| crystal | symmetry | system | theory | remark | result |
|---|---|---|---|---|---|
| Pt5AgSi | P4/mmm | (001) surface | RPA, on RPBE's structures | - | adsorption energy ΔE_ads of H at the random-phase approximation (RPA) level -0.42 eV; CO adsorption energy E_ads calculated within the random-phase approximation (RPA) -1.54 eV; ΔE_H* − ΔE_CO* at the RPA level 1.12 eV |
| Ba5Pd6 | Cmmm | - | r2SCAN | - | cell volume per atom 29.3 Å³/atom |
| Cu2Au | P-3m1 | - | r2SCAN | - | crystallographic density Dx 12.95 g cm⁻³; energy relative to the most stable decomposition products 105 meV/atom; atomisation energy per atom 3.66 eV atom⁻¹; D(EF) 0.29 per eV per atom |
| CeB4 (cerium tetraboride) | P4/mbm | - | r2SCAN | - | bulk modulus B 180 GPa |
| ZrNiBC | P4/nmm | - | r2SCAN | - | crystallographic density Dx 6.73 g cm⁻³; energy relative to the most stable decomposition products -14 meV/atom; atomisation energy per atom 6.74 eV atom⁻¹; D(EF) 0.48 per eV per atom |
| Zr2TaC3 | I4/mmm | dilute Cl impurity | r2SCAN | - | enthalpy of solution of Cl substituting for C -0.17 eV; E_sol(Cl_C) at the solubility limit 2.63 eV; relaxation volume of Cl on the C site 12.0 Å³ |
| (1 0 0)-oriented In7AlSi8O28 surface | C2 | - | r2SCAN | - | surface energy σ 1.05 J/m² |
| (1 0 0)-oriented Ag16Cu8RhP7Se32 surface | P1 | - | r2SCAN | perhaps lowered by a distortion | surface energy σ 0.29 J/m² |